{"compound": "hydroxylated monoclinic HfO2(-111) surface (2.3 terminal OH/nm², 2.3 bridging OH/nm²)", "system": "surface Hf atom (bonded to 6 O, and to Cl of the adsorbate; 1.8 Å below the adsorbate-free surface's top heavy atom; one of 2 alike) beside intact adsorbed SiCl4, at a coverage of 0.76/nm²", "method": "r²SCAN+rVV10", "remark": "at best metastable, as a reacted form is lower", "d_min(Hf–O) [angstrom]": 2.04, "largest bonded Hf–O distance [angstrom]": 2.26, "substrate–adsorbate bond distance d(Hf–Cl) [angstrom]": 2.70}